CsNaTe (space group P4/nmm) was studied in HSE, where its calculated lowest direct bandgap equals 2.89 eV, its density equals 3.86 g cm⁻³ and its E<sub>compound</sub> − E<sub>competing</sub> phases equals -43 meV atom⁻¹.

Within r²SCAN+U, monoclinic NaV<sub>2</sub>O<sub>4</sub> (space group C2/c) (remark: the magnetic order is undecided) is found to have a maximum atomic magnetic moment μ<sub>max</sub> of 1.17 μB, a net magnetization of 0.42 T and an energy advantage of parallel spin alignment over the best alternative arrangement of 0.0 meV per magnetic atom.

Within GGA-PBE, tetragonal TaOs (space group P4/mmm) is found to have a density of 18.96 g cm⁻³, an E<sub>compound</sub> − E<sub>competing</sub> phases of 21 meV atom⁻¹, an E<sub>coh</sub> of 8.52 eV per atom and a D(E<sub>F</sub>) of 0.87 per eV per atom.

Within r²SCAN, orthorhombic Tl<sub>3</sub>VO<sub>4</sub> (space group Imm2) is found to have a heat of formation of -1.68 eV per atom.

Na2Fe11O17 (space group R-3m) was studied in r²SCAN+U, where its calculated lowest direct bandgap equals 0.98 eV.

rhombohedral Ni<sub>2</sub>Zr<sub>3</sub>S<sub>6</sub> (space group R3) was studied in r²SCAN, where its bulk modulus equals 89 GPa.

Within HSE, Mg2SiS4 (space group I-4) is found to have a calculated lowest direct bandgap of 4.34 eV.

orthorhombic FeOF (space group Pmn2<sub>1</sub>) was studied in HSE, where its volume equals 11.1 Å3/atom.

tetragonal Na<sub>2</sub>MnSnS<sub>4</sub> (space group I-4) was studied in r²SCAN, where its volume equals 25.4 Å3/atom.

Co3Cr5O12 (space group R3) was studied in GGA-PBE, where its density equals 5.58 g cm⁻³, its E<sub>compound</sub> − E<sub>competing</sub> phases equals 29 meV atom⁻¹ and its E<sub>coh</sub> equals 5.26 eV per atom.

orthorhombic AuGaCl<sub>5</sub> (space group C222) (treated as non-magnetic) was studied in r²SCAN+D4, where its density equals 3.16 g cm⁻³.

Within GGA-PBE, tetragonal ordered Zr<sub>0.5</sub>Ti<sub>2.5</sub>Sb (space group P-4m2) is found to have a heat of formation of -0.36 eV per atom.

Within Boltzmann equation in PET-MAD (on a structure that the potential relaxed and DFT didn't), 2H delafossite AgAlO<sub>2</sub> (temperature: 300) is found to have a mean phonon thermal conductivity κ<sub>ph</sub> at 300 K from the Peierls-Boltzmann equation with a learned interatomic potential of 45.30 W/m-K, a maximum directional lattice thermal conductivity κ<sub>lat</sub> at T = 300 K (BTE with MLIP force constants) of 49.30 W/m-K, a Boltzmann-transport lattice thermal conductivity κ<sub>l</sub> along the poorest-conducting direction at 300 K from a machine-learned force field of 37.2 W/m-K, a ratio of largest to smallest principal lattice thermal conductivity at 300 K from the phonon Boltzmann equation with a machine-learnt potential of 1.33, a mean phonon thermal conductivity κ<sub>ph</sub> at 300 K for isotopically pure material (Boltzmann transport, machine-learned force field) of 46.20 W/m-K and a mean frequency-normalised phonon linewidth at 300 K from MLIP-based Boltzmann transport of 0.8 %.

Rb2FeBr4 (space group P-1) was studied in r²SCAN+U, where its volume equals 36.7 Å3/atom.

Within G0W0 with the Wannier-Mott model (from r²SCAN), B1 LuN is found to have a G0W0-BSE energy of the first direct exciton of 1.50 eV.

Within r²SCAN+rVV10, monoclinic Hg<sub>3</sub>MnTe<sub>2</sub>Cl<sub>4</sub> (space group C2/m) is found to have a calculated bandgap of 1.77 eV.